DFT results

Calculations on VTi2C2N [P-3m1] (on the lattice of HfTi2C2N) with DFT (PBEsol) yield an out-of-plane (c-axis) ρλ product of 25.46 10⁻¹⁶ Ω m².
With DFT (PBE), we obtain for HfNb2CN2 [I4mm] an out-of-plane (c-axis) ρλ product of 108.6 10⁻¹⁶ Ω m².
With DFT (PBE), we obtain for RhPtAl2 [P4/mmm] an out-of-plane (c-axis) ρλ product of 24.05 10⁻¹⁶ Ω m².
With DFT (PBEsol), we obtain for ScNi2Si2 [I4/mmm] an out-of-plane (c-axis) ρλ product of 6.343 10⁻¹⁶ Ω m².
With DFT (PBE), we obtain for Ti2VCN2 [P-3m1] (remark: doubtful) an out-of-plane (c-axis) ρλ product of 11.27 10⁻¹⁶ Ω m².
With DFT (PBE), we obtain for beryllium (Be) [P6_3/mmc] an out-of-plane (c-axis) ρλ product of 25.12 10⁻¹⁶ Ω m².
With DFT (PBE), we obtain for LaPd2Si2 [I4/mmm] (on the lattice of LaMn2Si2) an out-of-plane (c-axis) ρλ product of 9.557 10⁻¹⁶ Ω m².
With DFT (PBE), we obtain for NiAl4 [R-3m] an out-of-plane (c-axis) ρλ product of 7.537 10⁻¹⁶ Ω m².
With DFT (PBE), we obtain for AgIn3 [P4/mmm] an out-of-plane (c-axis) ρλ product of 12.07 10⁻¹⁶ Ω m².
Calculations on Co2ScSi2 [I4/mmm] with DFT (PBE) yield an out-of-plane (c-axis) ρλ product of 10.38 10⁻¹⁶ Ω m².
Calculations on ZrVWC2 [R3m] with DFT (PBEsol) yield an out-of-plane (c-axis) ρλ product of 15.11 10⁻¹⁶ Ω m².
Calculations on LaCo2Ge2 [I4/mmm] with DFT (PBEsol) yield an out-of-plane (c-axis) ρλ product of 8.804 10⁻¹⁶ Ω m².
Calculations on LaRhGe3 [I4mm] with DFT (PBEsol) yield an out-of-plane (c-axis) ρλ product of 18.80 10⁻¹⁶ Ω m².
Calculations on moncheite (platinum ditelluride) (on the lattice of VTe2) with PBE+D3(BJ) yield an out-of-plane (c-axis) ρλ product of 10.31 10⁻¹⁶ Ω m².
Calculations on KNi2Se2 [I4/mmm] with DFT (PBEsol) yield an out-of-plane (c-axis) ρλ product of 29.55 10⁻¹⁶ Ω m².
Calculations on SrFe2P2 [I4/mmm] with DFT (PBEsol) yield an out-of-plane (c-axis) ρλ product of 19.30 10⁻¹⁶ Ω m².
With DFT (PBEsol), we obtain for TiCuW2 [R3m] (on the lattice of TiCuAl2) an out-of-plane (c-axis) ρλ product of 20.86 10⁻¹⁶ Ω m².
Calculations on SrNi2Ge2 [I4/mmm] with DFT (PBEsol) yield an out-of-plane (c-axis) ρλ product of 12.70 10⁻¹⁶ Ω m².
Calculations on TaTiMoP3 [P3m1] with DFT (PBEsol) yield an out-of-plane (c-axis) ρλ product of 21.77 10⁻¹⁶ Ω m².
Calculations on TiWMoC2 [R3m] with DFT (PBE) yield an out-of-plane (c-axis) ρλ product of 9.278 10⁻¹⁶ Ω m².
Calculations on NiRu2 [P-3m1] with DFT (LDA) yield an out-of-plane (c-axis) ρλ product of 5.545 10⁻¹⁶ Ω m².
Calculations on Li3Al2 [R-3m] with DFT (PBE) yield an out-of-plane (c-axis) ρλ product of 19.01 10⁻¹⁶ Ω m².
Calculations on Hf2ZrC3 [P-3m1] with DFT (PBEsol) yield an out-of-plane (c-axis) ρλ product of 28.33 10⁻¹⁶ Ω m².
With DFT (PBEsol), we obtain for β-SrSi2 [I41/amd] an out-of-plane (c-axis) ρλ product of 35.12 10⁻¹⁶ Ω m².
Calculations on NaIrSi3 [I4mm] with DFT (PBEsol) yield an out-of-plane (c-axis) ρλ product of 21.18 10⁻¹⁶ Ω m².
With DFT (PBE), we obtain for VZr2CN2 [I4mm] (remark: doubtful) an out-of-plane (c-axis) ρλ product of 19.26 10⁻¹⁶ Ω m².
With DFT (PBE), we obtain for ZrRuPtSi2 [I-4m2] (on the lattice of ZrRuNiSi2) an out-of-plane (c-axis) ρλ product of 8.003 10⁻¹⁶ Ω m².
Calculations on CaRu2P2 [I4/mmm] (on the lattice of CaFe2P2) with DFT (PBEsol) yield an out-of-plane (c-axis) ρλ product of 8.764 10⁻¹⁶ Ω m².
With DFT (PBEsol), we obtain for AuPdSnBi [P3m1] an out-of-plane (c-axis) ρλ product of 14.39 10⁻¹⁶ Ω m².
Calculations on hcp barium [P6_3/mmc] with DFT (PBEsol) yield an out-of-plane (c-axis) ρλ product of 27.41 10⁻¹⁶ Ω m² and an energy relative to bcc of 9.37 meV/atom.
Calculations on Ni2TlSe2 [I4/mmm] with DFT (PBEsol) yield an out-of-plane (c-axis) ρλ product of 18.62 10⁻¹⁶ Ω m².
Calculations on Nb2TaRu3 [P4/mmm] with DFT (PBE) yield an out-of-plane (c-axis) ρλ product of 8.274 10⁻¹⁶ Ω m².